Calculated properties

Compound & Space group & Method & Unscreened plasma frequency [eV] & Root-mean-square Fermi velocity [×10⁵ m/s] & ρλ [×10⁻¹⁶ Ω m²] & Minimum unscreened plasma frequency [eV] & Plasma frequency along the direction where it is highest [eV] & ρ0λ along the best axis [×10⁻¹⁶ Ω m²] \\
\hline
La4Ni3FeO12 & P-1, #2 & r2SCAN+U & 2.67 & 5.01 & 36.4 & 2.54 & 2.79 & 34.2 \\
LaRhIn3 & Pnma, #62 & r²SCAN & 3.11 & 4.02 & 23.6 & 2.21 & 4.28 & 13.0 \\